First-principles data

Crystal, System, Theory, Remark, Lower limit of log10 of the uptake rate on H-terminated SiGe over that on HfO2 (150 °C), Lower limit of log10 of the uptake rate on H-terminated SiGe over that on HfO2 (250 °C), Upper limit of log10 of the uptake rate on H-terminated SiGe over that on HfO2 (150 °C), Upper limit of log10 of the uptake rate on H-terminated SiGe over that on HfO2 (250 °C)
"Si0.5Ge0.5(100)-(2×1), with one H on each dimer atom versus amorphous HfO2 with 6.7 OH per nm²", "initial uptake of tetrakis(dimethylamido)hafnium after the inhibitor (dimethylamino)trimethylsilane (100 Pa; a full layer wherever it stays), under 10 Pa of precursor", transition-state theory on HSE06-D3(BJ)//r²SCAN+rVV10 (no better than guessing on published processes), "r2SCAN+rVV10 missed its lab check on sticking probabilities; first steps on ideal surfaces, not a film's selectivity; one patch of a glass that a learned potential made; the limits are for a further step that takes 1 s or no time; this approach missed its lab check on selectivity; uptake on H-terminated SiGe may be too low; uptake on HfO2 is rough", 2.8, 3.2, 15.7, 13.8